LC-ωPBE-D3(BJ)/SMD//B3LYP-D4 run on aqueous cleavage of the Si-O bond of Si(OH)2-O in the ring Si(OH)2O(SiH2O)4 (a cluster model of SiO2) by water (helped by H3PO4), explicit solvation by 3 further H2O, 1 mol dm⁻³ etchant, by an associative mechanism (remark: this method missed its lab check) finished: G_rel of the reactant complex (RC) at 25 °C, with the infinitely separated reactants set to zero = 7.6 kJ mol⁻¹, relative Gibbs energy of TS1 (Si-O formation, 25 °C, separated reactants taken as zero) = 60.1 kJ mol⁻¹, ΔG(INT1, adduct) at 25 °C relative to separated reactants = 45.6 kJ mol⁻¹, Gibbs free energy of the second intermediate (adduct) relative to the separated reactants at 25 °C = 80.1 kJ mol⁻¹, relative Gibbs energy of TS3 (Si-O scission and H transfer, 25 °C, separated reactants = 0) = 83.3 kJ mol⁻¹, ΔG(separated reactants → product complex) at 25 °C = 30.8 kJ mol⁻¹